Calculated properties

We ran r²SCAN+rVV10 on Bi on P's site in zinc-blende InP (F-43m) and found that its Bader charge of the Bi atom in charge state 0 is -0.55 e.
When the Bi_{Si} defect in 3C-silicon carbide (No. 216) is calculated with DFT-r2SCAN, the Bader charge of the Bi atom in charge state +1 is 1.39 e.